Mn3V2O8 (Cmce), double counting: following, bands: pbesol, kelvin: 600; PBEsol+DMFT at 600 K with no U on the anions; relative DMFT spectral weight of the magnetic ions at the poorer gap edge (taken as 0 for no gap or a gap set by a wide band): 3 %
brenkite (Ca<sub>2</sub>(CO<sub>3</sub>)F<sub>2</sub>); r²SCAN; formation energy from the elements: -3.10 eV atom⁻¹
Co2GaSn (Fm-3m); r²SCAN; total magnetic moment per atom: 0.38 μB per atom
K<sub>2</sub>RuO<sub>4</sub> (Pnma); HSE; HSE06 band gap reduction on ferromagnetic spin alignment: 0.21 eV; HSE06 electronic gap with all magnetic moments aligned parallel: 2.42 eV
Ba<sub>3</sub>Ir<sub>2</sub>O<sub>7</sub> (I4/mmm); r2SCAN+DMFT at 600 K, paramagnetic; mass enhancement m*/m from DFT+DMFT: 1.38; DMFT-calculated electronic heat capacity coefficient per f.u.: 22.9 mJ/(mol K²); DMFT instantaneous local magnetic moment: 1.304 μB; long-lived local magnetic moment (DMFT): 0.30 μB; PM-state E<sub>gap</sub> (DMFT): 0.0 eV
K<sub>2</sub>PbIn<sub>2</sub>O<sub>6</sub> (Cmcm); r²SCAN; calculated bandgap: 2.19 eV
MgSiAsP (110) (I2<sub>1</sub>2<sub>1</sub>2<sub>1</sub>); r²SCAN; γ<sub>surf</sub>: 0.81 J m⁻²
eitelite Na<sub>2</sub>Mg(CO<sub>3</sub>)<sub>2</sub>; r²SCAN; G: 41 GPa; tensile modulus: 105 GPa
Sc<sub>2</sub>InAl (P4/mmm); r²SCAN; maximum atomic magnetic moment μ<sub>max</sub>: 0.30 μB; saturation magnetization: 0.00 T; absolute DOS spin polarization at E<sub>F</sub>: 0.00 %; energy advantage of parallel spin alignment over the best alternative arrangement: -8 meV per magnetic atom
alpha-KAlH<sub>4</sub>; HSE; calculated bandgap: 6.22 eV
BaAl<sub>2</sub>Ge<sub>2</sub> (P-3m1); r²SCAN; formation energy from the elements: -0.48 eV atom⁻¹
low quartz (SiO<sub>2</sub>); diffusion Monte Carlo on cohesion (with LDA's fixed nodes, against r2SCAN); change in cohesive energy on going from DFT to diffusion QMC: 0.09 eV atom⁻¹